DFT results

* a-Fe52Co23B18Mo7: r2SCAN (remark: a learned potential made the glass) mass density 7.869 g/cc, average number of nearest neighbors per atom 12.245, mean nearest-neighbour bond distance 2.493 Å, energy of formation from the elements 0.055 eV per atom
* amorphous Ta2O5, Ge on Ta's site, mean over sites: HSE06 (remark: this method failed its lab check; a learned potential made the glass) (0/−1) CTL above the VBM 1.16 eV, (0/−1) CTL below the CBM 3.72 eV, (−1/−2) CTL above the VBM 4.69 eV, (−1/−2) CTL below the CBM 0.19 eV, (−2/−3) CTL above the VBM 3.29 eV, (−2/−3) CTL below the CBM 1.59 eV
* non-crystalline HfO2-TiO2-ZrO2 (molar ratio 62:27:11): r2SCAN+rVV10 (remark: a learned potential made the glass) mass density 7.635 g/cc, modulus of elasticity 129.804 GPa, ⟨CN_cation⟩ 6.251, mean nearest-neighbour bond distance 2.068 Å, energy of formation from the elements -3.601 eV per atom
* non-crystalline Si0.95Ba0.05O1.44N0.34: r2SCAN+rVV10 (remark: a learned potential made the glass; this method failed its lab check; its conductivities tend to be low) κ_AF at 100 K 0.388 W/(m K), κ_AF at 150 K 0.563 W/(m K), κ_AF at 200 K 0.688 W/(m K), κ_AF at 250 K 0.781 W/(m K), κ_AF at 400 K 0.948 W/(m K), κ_AF at 500 K 1.01 W/(m K)
* amorphous Ti70Si15Ge9La6 oxide: r2SCAN+rVV10 (remark: a learned potential made the glass) harmonic c_V at 100 K 0.231 kJ/(kg K), harmonic c_V at 150 K 0.366 kJ/(kg K), harmonic c_V at 200 K 0.474 kJ/(kg K), harmonic c_V at 250 K 0.558 kJ/(kg K), harmonic c_V at 300 K 0.622 kJ/(kg K), harmonic c_V at 400 K 0.707 kJ/(kg K)
* non-crystalline Hf0.38Al0.34Si0.28O1.52N0.21: r2SCAN+rVV10 (remark: a learned potential made the glass) mass density 5.766 g/cc, modulus of elasticity 136.693 GPa, ⟨CN_cation⟩ 4.973, mean nearest-neighbour bond distance 1.919 Å, energy of formation from the elements -3.071 eV per atom
* amorphous Ge10Se57S33: r2SCAN+rVV10 (remark: a learned potential made the glass) harmonic c_V at 500 K 0.385 kJ/(kg K), harmonic c_V at 600 K 0.388 kJ/(kg K)
* non-crystalline Si0.92Al0.08O1.19N0.51: r2SCAN with HSE06's shift (remark: a learned potential made the glass) theoretical Tauc band gap 5.659 eV, n(633 nm) 1.652
* non-crystalline Te55Sb32As13: r2SCAN+rVV10 (remark: a learned potential made the glass; its conductivities tend to be high) Cahill-Pohl minimum thermal conductivity at 300 K 0.24 W/(m K), Cahill minimum lattice thermal conductivity κ_min at high temperature 0.24 W/(m K), longitudinal acoustic velocity 2.23 km s⁻¹, S-wave velocity 1.17 km s⁻¹
* non-crystalline Se78Ge10Te7P5: r2SCAN (remark: a learned potential made the glass) static k value 10.404
* non-crystalline SiO2-ZrO2-ZnO (molar ratio 66:23:11): r2SCAN+rVV10 (remark: a learned potential made the glass) Cahill-Pohl minimum thermal conductivity at 300 K 0.97 W/(m K), Cahill minimum lattice thermal conductivity κ_min at high temperature 1.1 W/(m K), longitudinal acoustic velocity 5.35 km s⁻¹, S-wave velocity 3.06 km s⁻¹
* non-crystalline Ge44Se33Si23: r2SCAN+rVV10 (remark: a learned potential made the glass) Born effective charge averaged over Ge atoms 0.68 e, Born effective charge averaged over Se atoms -1.81 e, Born effective charge averaged over Si atoms 1.29 e
* a-Mg42Co38Zr20: r2SCAN (remark: a learned potential made the glass) mass density 4.814 g/cc, average number of nearest neighbors per atom 12.11, mean nearest-neighbour bond distance 2.900 Å, energy of formation from the elements 0.065 eV per atom
* non-crystalline HfO2-Ta2O5-ZrO2 (molar ratio 72.1:9.3:18.6): r2SCAN+rVV10 (remark: a learned potential made the glass) harmonic c_V at 100 K 0.123 kJ/(kg K), harmonic c_V at 150 K 0.184 kJ/(kg K), harmonic c_V at 200 K 0.231 kJ/(kg K), harmonic c_V at 250 K 0.267 kJ/(kg K), harmonic c_V at 300 K 0.293 kJ/(kg K), harmonic c_V at 400 K 0.327 kJ/(kg K)
* non-crystalline TiO2-Ta2O5-ZrO2 (molar ratio 58.8:17.6:23.5): r2SCAN+rVV10 (remark: a learned potential made the glass; this method failed its lab check; its conductivities tend to be low) κ at 300 K in the Allen-Feldman model 0.899 W/(m K), coefficient of thermal diffusivity at 300 K 0.363 mm²/s
* non-crystalline O60Sr20Ti20, Cl replacing O, mean over sites: HSE06 (remark: this method failed its lab check; a learned potential made the glass) (+1/0) CTL above the VBM 3.89 eV, (+1/0) CTL below the CBM 0.92 eV